Calculated properties

With LDA, we obtain for Ca2Co2CuO5 in Amm2, No. 38 ((001)-plane biaxial strain: +2%) (remark: doubtful: the result may owe much to the strain of another method's geometry) a net magnetic moment of 0.4 μB/atom. With r2SCAN, we obtain for Ca3Sn2GeF18 in R32, No. 155 a calculated smallest direct gap of 6.470 eV. Calculations on Tl4MoS4 in P-43m, No. 215 with MACE-MPA-0 (machine-learned potential) yield a longitudinal speed of sound in a polycrystal of 1.658 km/s, a transverse speed of sound in a polycrystal of 0.451 km/s and an elastic Debye temperature of 49.64 K. Calculations on LaBi2O4Cl in P4/mmm, No. 123 ((001)-plane biaxial strain: +0.5%) with PBEsol yield an onset of strong absorption (10 per μm) of 3.406 eV, a reflectance at 589 nm of 21.03 %, a refractive index at 589 nm of 2.691, an extinction coefficient at 589 nm of 0.081, a refractive index at 193 nm of 1.774 and an extinction coefficient at 193 nm of 1.953. Calculations on Ti3MoC3N in R3m, No. 160 ((10-10)-plane biaxial strain: -1.5%) with PET-MAD-S 1.6 (machine-learned potential) yield a volume of 10 Å³/atom. With HSE06, we obtain for LaSeBr in Pnma, No. 62 a density of 5.974 g/cm³, a mean distance to the nearest neighbour of 3.031 Å, a lattice constant a of 7.788 Å, a lattice constant b of 4.483 Å, a lattice constant c of 9.481 Å and a mean distance from the Br site to its 12 nearest neighbours of 3.424 Å. Calculations on CaAuGa3 in I4mm, No. 107 with vdW-DF3-opt2 yield a density of states within about 0.2 eV of the Fermi level of 0.363 states/eV per atom. With rev-vdW-DF2, we obtain for Ge3As2Sb in C2/m (+1.5% biaxial strain in the (001) plane) a volume of 26 Å³/atom. With optB86b-vdW+SOC, we obtain for CoCuAl2 in P4/mmm, No. 123 (at the lattice parameters of RuCuAl2) a net magnetic moment of 0.1 μB/atom. With r2SCAN, we obtain for InAl4N2P3 in R3m, No. 160 a volume of 17 Å³/atom. Calculations on Ga4Al2NSb5 in Pm with MACE-MPA-0 (machine-learned potential) (remark: without LO-TO splitting) yield a highest zone-center phonon frequency of 460 cm-1. With r2SCAN, we obtain for V2CrC2 in Cmc21, No. 36 a formation energy of -0.4 eV/atom. With LDA, we obtain for Sc2Pt8P in P4/mmm (remark: doubtful: it includes the strain energy of another functional's geometry) a formation energy of -1.0 eV/atom. Calculations on 36H-SiC ((0001)-plane biaxial strain: -0.75%) with r2SCAN yield a calculated smallest direct gap of 3.358 eV. As measured, unstrained SiC (cubic, F-43m) has a smallest direct gap of 6.0 eV (300 K). With PBEsol, we obtain for BaSb2O6 in P-31m, No. 162 (remark: without LO-TO splitting) a highest zone-center phonon frequency of 643 cm-1. With HLE17, we obtain for C16H8F2N2Te2 in P21/c, No. 14 a density of states within about 0.4 eV of the Fermi level of 0.070 states/eV per atom. Calculations on Cs3Rb2CuSbP in R3m, No. 160 with PBEsol yield a formation energy of -0.3 eV/atom. Calculations on FeGa2Al6 in P-62m, No. 189 with HSE06 yield a density of states within about 0.2 eV of the Fermi level of 0.245 states/eV per atom, a spin polarisation near the Fermi level of -3.87 %, a shear modulus (Hill average) of 36.02 GPa, a Young's modulus (Hill average) of 94.43 GPa, an elastic constant C11 of 137.2 GPa and an elastic constant C12 of 64.27 GPa. Calculations on Ca3GeO5 in P-43m, No. 215 (at the lattice parameters of Sr3GeO5) with PBEsol (remark: doubtful) yield a hole mass (harmonic mean over directions) of 2.446 m_e. With PBEsol, we obtain for Co5In2Ni in R3m (-1% biaxial strain in the (10-10) plane) a net magnetic moment of 1.0 μB/atom. Calculations on Fe2Co3Ni2 in R3m, No. 160 (at the lattice parameters of Ru2Co3Ni2) with r2SCAN yield a density of states within about 0.2 eV of the Fermi level of 1.140 states/eV per atom, a spin polarisation near the Fermi level of -76.20 % and a largest spin moment on one atom of 2.973 μB. Calculations on Sn4C3O in Cmmm, No. 65 with PBEsol yield a bulk modulus of 144 GPa. Calculations on OsGaO4 in P21/c, No. 14 ((100)-plane biaxial strain: -0.5%) with v2-sregTM yield a density of states within about 0.4 eV of the Fermi level of 0.542 states/eV per atom. Calculations on Ni5Au2Sn in I4/mmm with v2-sregTM yield a density of states within about 0.2 eV of the Fermi level of 0.899 states/eV per atom. With PBEsol, we obtain for CoNi4 in I4/m, No. 87 ([110], [001] shear strain component = +3%) a density of states within about 0.2 eV of the Fermi level of 1.320 states/eV per atom, a spin polarisation near the Fermi level of -74.80 %, a largest spin moment on one atom of 1.708 μB, an energy relative to the unstrained cell of 4.642 meV/atom and a shear stress of 4.787 GPa. Calculations on Zr2TiV6Mn3 in Immm, No. 71 ([001] axis strained uniaxially by +1%) with r2SCAN yield a longest distance from V to its first shell of neighbours of 3.168 Å and a mean transverse strain of -0.306 %. With r2SCAN+D3(BJ), we obtain for C18H10S4 in P-1, No. 2 (at a pressure of 4 GPa) a volume of 10 Å³/atom. With r2SCAN, we obtain for Pd2Au3In2 in C2/m, No. 12 an elastic Debye temperature of 185.9 K. With r2SCAN, we obtain for Ta5Mn in Cmmm, No. 65 a lattice constant a of 4.620 Å, a lattice constant b of 13.61 Å, a lattice constant c of 3.213 Å, a density of 15.78 g/cm³, a mean distance to the nearest neighbour of 2.726 Å and a shortest distance from Ta to its first shell of neighbours of 2.643 Å. With PBEsol, we obtain for Fe3CoSi4 in R3, No. 146 ((0001)-plane biaxial strain: +3.6%) a volume of 11 Å³/atom. Calculations on BaSnBi2 in Cmcm, No. 63 ((100)-plane biaxial strain: +3%) with r2SCAN yield a longest distance from Ba to its first shell of neighbours of 4.493 Å and a strain normal to the (100) plane of -4.226 %. With PBEsol, we obtain for Ti4C2SnPb in P2/m, No. 10 a formation energy of -0.7 eV/atom.